Computed values

WC predicts that Y3CuZn2 (space group #164) (lattice fixed to that of Y3AuZn2) has a density of states within about 0.2 eV of the Fermi energy of 1.041 states/eV per atom.
GGA-PBEsol gives YPdAs (space group #187) a density of states within about 0.2 eV of the Fermi energy of 0.395 states/eV per atom, a ⟨vF⟩ of 5.007 10⁵ m/s, a GH of 45.47 GPa, a polycrystalline Young's modulus (Hill) of 120.2 GPa, a C11 of 217.3 GPa and a C12 of 136.3 GPa.